Calculated properties

[r2SCAN] InGaZnO4 (R3m) doped with tungsten to 4.9×10²⁰ atoms/cm³ (4% of the zinc sites), Ga and Zn in separate layers, periodic neutral dopants, undoped r2SCAN lattice, site symmetry 3m, no SOC (remark: not checked against measurements): ΔEV on doping (host-core aligned) = -0.027 eV, unfolded spectral weight of the valence band maximum = 81 %, tungsten character of the valence band edge = 0.1 %, spin splitting at the top of the valence band (E_minority − E_majority) = 0.001 eV, CBM shift upon doping, with host-core alignment = -0.037 eV, Bloch spectral weight of the CB edge = 99 %
[r2SCAN] zinc blende cadmium(II) telluride, point defect Cr_Cd, spin-polarized, total moment 3 μB at charge state +1 and 4 μB at charge state 0 (remark: this method missed its lab check): (+/0) charge transition level above the VBM = 0.21 eV, (+/0) charge transition level below the CBM = 0.97 eV
[rev-vdW-DF2] bare TiC(100), ordered monolayer of the phosphonic acid C6H7O3P (R-PO(OH)2 → RPO3H* + ½ H2, R = phenyl) (remark: not checked against measurements; a small difference, which magnifies errors): ΔE_rxn per additional molecule for a coverage change from 3.06 to 3.57 nm⁻² (exothermic if negative) = -2.9 eV, ΔE_rxn per additional molecule for a coverage change from 3.57 to 4.29 nm⁻² (exothermic if negative) = -1.7 eV
[HSE06-D3(BJ)//r2SCAN+rVV10] otherwise bare Si(001)-2×1 surface with a full top layer of As atoms, reaction N (adatom) + As (top layer) → N (top layer) + As (adatom) (incorporation of an adatom), 2.36 nm² surface cell (remark: not checked against measurements): ΔE_inc (negative if favourable) = -1.05 eV
[PBEsol on HSE06 geometries] MgO (Fm-3m), B on Mg's site next to interstitial H, charge +1, spin 1/2, about Cs symmetry, nucleus: Mg with 6 O at 2.07 to 2.12 Å, 4.69 Å from the atom with the most spin (remark: this charge is never the stable one; the isotropic part lacks core polarization): ²⁵Mg Fermi contact term a_iso = -8.04 MHz, anisotropic ²⁵Mg hyperfine coupling constant b (A∥ = a + 2b) = -0.59 MHz
[r2SCAN] amorphous InGaZnO4, O atom (bonded to 2 In and 1 Zn; 2.93 Å from the defect) at an O vacancy holding one H (charge -1; as H on metal; the missing O was bonded to 3 In and 1 Zn; nearest metals In at 1.7 Å, Zn at 1.7 Å, In at 2.1 Å, In at 2.5 Å and Ga at 3.6 Å) (remark: such values missed their lab check; a learned potential made the glass; it may ionize in a larger cell; metals trap two of the electrons, and in HSE06 such forms are almost never as stable as charge +1): ¹⁷O QCC (C_Q) = 5.28 MHz, quadrupole asymmetry parameter η = 0.53
[ωB97M-V//ωB97X-D3(BJ)] gas-phase dissociation YCl2(NMe2)⁻ → YCl2 + NMe2⁻ (remark: not checked against measurements): ΔE_diss(0 K) = 4.27 eV
[r2SCAN on HSE06 geometries] 2H-aluminium nitride, B_Al-V_Al, charge -1, spin 1, about C1 symmetry, nucleus: Al with 4 N at 1.87 to 1.93 Å, 4.55 Å from the atom with the most spin (remark: the isotropic part lacks core polarization): ²⁷Al isotropic hyperfine coupling constant = -13.2 MHz, ²⁷Al anisotropic hyperfine constant b (A∥ = a + 2b) = 0.32 MHz
[RPBE on rescaled rev-vdW-DF2 geometries] N at a subsurface interstitial site of the Si/Ti-terminated Ti5Si3(0001) surface, 2.1 N atoms/nm², lowest-energy site 2.15–4.3 Å below the surface (remark: the same calculation in rev-vdW-DF2 missed its lab check on pure metals): N absorption energy E_abs referenced to gas-phase NH3 − 3/2 H2 (negative values are exothermic) = -2.54 eV, energy relative to the adsorbed state N* = -1.27 eV
[harmonic transition-state theory on rev-vdW-DF2] reaction COH* → OH* + C* on Al/Cu-terminated η2-CuAl(001) (axes b < c < a) (remark: this method missed its lab check on barriers): log10 k_fwd (s⁻¹) at 200 °C = 12.3, log10 k_fwd (s⁻¹) at 300 °C = 12.5, log10 k_fwd (s⁻¹) at 400 °C = 12.6, log10 of the site-normalized backward rate constant in s⁻¹ at unit coverages, 300 °C = -2.0
[r2SCAN] cubic BAs (F-43m), As on B's site next to As on B's site, charge 0 (remark: such values missed their lab check; one k-point can split like atoms by about 0.3 eV): initial-state ΔBE(As 3d) vs. defect-free crystal (single atom at r = 3.8 Å from defect center) = -0.11 eV
[r2SCAN-D4//ωB97X-D3(BJ)] gaseous CoCp(SMe2), name: (cyclopentadienyl)(dimethyl sulfide)cobalt (remark: not checked against measurements): vertical ionization potential = 6.04 eV, AIE = 5.99 eV
[HSE06] O vacancy with 2 of its neighboring O swapped for 2 N, near the a-La2O3/a-SiO2 interface, 1.8 Å into the a-La2O3 from interface 1 (remark: one site in one model; shallow levels aren't counted; involves a charge at which two N have bonded as N2 or its anion; the defect moves or rebonds away from this site; includes a wider rearrangement of the stack): equilibrium charge state for EF = E_VBM of a-La2O3 = 6 e, stable charge state at the CBM of amorphous La2O3 = -2 e
[ωB97M-V//ωB97X-D3(BJ)] gas-phase protolysis Pt(CH3)3Cp + HBr → Pt(CH3)3Br + CpH (remark: this method missed its lab check on activation energies): enthalpic barrier at 298 K from infinitely separated reactants along the singlet reaction path = 74.4 kJ mol⁻¹
[r2SCAN+rVV10] fluorinated bixbyite In2O3(111), with 3.4 F per nm², ligand transfer F* + SiCl3(CH3) → Cl* + SiFCl2(CH3), which hands Cl to a top In atom (originally bonded to 3 O and 3 F), 1.78 nm² cell (remark: this method missed its lab check on barriers; the reagent may bind far more strongly at the surface's O): barrier height measured from the adsorbed state = 0.78 eV, effective barrier including desorption, defined as the largest rise from any state to a later state = 0.78 eV
[LDA on r2SCAN+rVV10 geometries] 180° domain wall on the (010) plane of Pca2_1 Hf0.875Zr0.125O2, wall type with switched tetragonal distortion and zero relative shift of the polar layers, equivalent locally to Pbca, one random distribution of the cations, 168 sites in the model (remark: not checked against measurements): domain wall energy = -39 mJ/m², mean DW motion barrier, flat wall, one step, O kept in its cation tetrahedron = 605 mJ/m²
[HSE06 ΔSCF on r2SCAN+rVV10 geometries] silicon (100) surface in the 2×1 reconstruction with one hydrogen atom bonded to each dimer atom, surface Si atom (bonded to H and 2 Si; 0.1 Å above the adsorbate-free surface's top heavy atom) beside intact adsorbed NH2, surface coverage 0.85 nm⁻² (remark: its lab check passed, but had no case like this; at best metastable, as a reacted form is lower; a bond of the surface opens): Si 2p3/2 BE (vs. E_vac of the adsorbate-free surface, one-point calibration to experiment) = 104.18 eV, EB(Si 2p3/2) − EB(substrate Si 2p3/2) = 0.27 eV
[r2SCAN+rVV10] an adatom of Cl on free-standing monolayer GeSe (puckered) (remark: not checked against measurements): binding energy of the free neutral atom to the sheet (positive if bound) = 2.26 eV
[r2SCAN on HSE06 geometries] monoclinic zirconium(IV) oxide, point defect Ni_Zr, charge -2, spin 1, about C1 symmetry, nucleus: Ni with 5 O at 1.98 to 2.27 Å, part of the defect and with the most spin (remark: transition-metal guests' couplings missed their lab check; much of the isotropic part may be the PAW potential's error; the orbital term is left out, and may be large): A_iso(⁶¹Ni) = 62.8 MHz
[LDA] wz-ZnO with a cation-site Cd concentration of 8.33%, (0001) film, equibiaxial strain 0%, one SQS realization, cell contents Zn44Cd4O48 (remark: not checked against measurements): lattice parameter a = 3.218 Å, c-axis lattice constant = 5.190 Å
[LAK on r2SCAN geometries] non-crystalline In-Ga oxide of metal composition In:Ga = 1:2, O atom (bonded to 2 In and 1 Ga; 3.41 Å from the defect) at an O vacancy holding one H (charge +1; as H on metal; the missing O was bonded to 2 Ga; nearest metals Ga at 1.8 Å, Ga at 2.0 Å, Ga at 2.7 Å, In at 3.3 Å and In at 3.6 Å) (remark: such values missed their lab check; a learned potential made the glass): ¹⁷O QCC (C_Q) = 5.11 MHz
[r2SCAN] cuprite (red copper oxide), point defect Ag_i (remark: the spin is unsure; a lower state may be missing): number of singly occupied orbitals in the +1 charge state = 0.0, number of singly occupied orbitals in the 0 charge state = 1
[HSE06 on r2SCAN geometries] amorphous Ga2O3, O atom (bonded to 3 Ga; 3.13 Å from the defect) at an O vacancy holding two H (charge 0; as two H on metals; the missing O was bonded to 3 Ga; nearest metals Ga at 1.6 Å, Ga at 2.0 Å, Ga at 2.1 Å, Ga at 3.0 Å and Ga at 3.6 Å) (remark: such values missed their lab check; a learned potential made the glass): ¹⁷O QCC (C_Q) = 5.34 MHz
[HSE06 ΔSCF on r2SCAN geometries] amorphous In-Ga oxide (In:Ga = 3:1), nearest metal to an H on metal at an O vacancy holding two H (charge 0) (remark: not checked against measurements; a learned potential made the glass): mean Ga 2p core-level binding-energy shift over 9 Ga sites (relative to the Ga mean in the defect-free film) = -0.17 eV, Ga 2p XPS binding-energy shift from the element's average in the defect-free film (lowest of 9 sites occupied by Ga) = -0.78 eV, shift in Ga 2p core-electron binding energy (ΔCEBE) from the Ga average of the film without defects, maximum of 9 gallium sites = 0.15 eV, site-to-site variation (1σ) in the Ga 2p core-level shift across the 9 sites where the atom in question is Ga = 0.28 eV, average Ga 2p binding energy of the 6 sites bonded to 3 O and 1 H minus the average for Ga in the defect-free film = -0.23 eV, average Ga 2p binding energy of the 3 sites bonded to 4 O and 1 H minus the average for Ga in the defect-free film = -0.05 eV
[r2SCAN+rVV10] OSG (SiCOH) with one methyl group per Si atom (modeled as Si22C22O33H66), reaction Si-CH3 + H2S → Si-SH + CH4 of one molecule with one Si-CH3 bond, one bond chosen as typical, d = 1.84 Å, attacked Si: O 1.62/1.63/1.63 Å, C 1.84 Å, leaving C: 3 H + 1 Si, at 111/111/111° to the bond (remark: this method missed its lab check on reaction energies; the glass is a bond-switching model): reaction free energy (25 °C, 1 bar of each gas, by-product in the gas phase) = -0.54 eV, reaction free energy (400 °C, 1 bar of each gas, by-product in the gas phase) = -0.48 eV, reaction free energy (900 °C, 1 bar of each gas, by-product in the gas phase) = -0.39 eV
[LAK on r2SCAN geometries] amorphous In-Ga-Zn oxide (In:Ga:Zn = 1:4:1), O atom (bonded to 2 Ga and 1 Zn; 3.26 Å from the defect) at interstitial H (charge +1; as a hydroxyl; nearest metals Ga at 2.4 Å, In at 2.7 Å, Ga at 3.0 Å, Zn at 3.1 Å and Ga at 3.4 Å) (remark: such values missed their lab check; a learned potential made the glass): ¹⁷O QCC (C_Q) = 4.41 MHz
[RPBE//rev-vdW-DF2] Rh(CH2CHCH2)(CO)* → Rh(CO)* + CH2CHCH2* on Rh(100) (remark: this method puts whole depositions too far uphill): reaction energy relative to isolated adsorbed species, without coadsorbate interactions = 0.01 eV
[r2SCAN] polar orthorhombic (Pca21) ZrO2 with Ce on 12.5% of the cation sites, (111) film at 0% biaxial strain, one quasi-random Zr28Ce4O64 cell, lowest unconstrained path found for polarization reversal in 32 formula units (remark: not checked against measurements): energy barrier for polarization reversal = 21.8 meV per formula unit
[optB88-vdW//rev-vdW-DF2] the reaction ScCp3* + H* → ScCp2* + CpH* on Al/Sc-terminated Al3Sc(111) precovered with 6.9 H per nm², 2.03 nm² cell (remark: the same calculation in rev-vdW-DF2 missed its lab check on clean surfaces' barriers; the surface itself rearranges; the search may have missed a lower arrangement of the layer; a lower path, on which other bonds change too, may exist; only an estimate, as no saddle converged; the clean surface's cell may differ in width; the clean surface's value is doubtful): transition-state destabilization relative to the clean surface, both energies referenced to the gas (positive = less stable) = 0.90 eV
[PBE0-D3(BJ)/SMD//B3LYP-D4] aqueous-phase scission of the tin–oxygen bond in Sn(OH)F2-OSn(OH)3 (a molecular model for SnO2) by the F⁻ ion, with 3 more explicit water molecules and 1 mol dm⁻³ etchant, entering group attaches to the metal first, not the most favourable route found (remark: this method missed its lab check; the metal has fewer neighbors than in many solids, so may react far more easily than its film; the metal may hold too few waters; ωB97M-V's barriers on metals are below measured ones; forms with a further bridge, which can be much lower, were left out): activation free energy at 25 °C (largest rise from the reactants or any earlier minimum) = 65.0 kJ mol⁻¹
[a mean-field microkinetic model on r2SCAN+rVV10//rev-vdW-DF2 (worse than guessing on published processes)] thermal atomic layer deposition of iridium on the Ir(100) surface from CpIr(η4-C4H6) followed by H2, doses: 10 Pa for 2 s then 100 Pa for 10 s, with 5 s purges (remark: this model missed its lab check; the model has no sink for the precursor's carbon, so any that stays limits growth; self-limited growth): net GPC (Ir, 300 °C) = 0.80 atoms/nm², net GPC (Ir, 400 °C) = 1.1 atoms/nm²
[HISS] monoclinic hafnium(IV) oxide, La_Hf-Cu_i, spin-polarized, total moment 1 μB at charge state -1 and 0 μB at charge state -2 (remark: one charge is never the lowest (negative U); the host also self-traps holes; such values missed their lab check): vertical emission energy for radiative hole capture at charge state -2 = 4.50 eV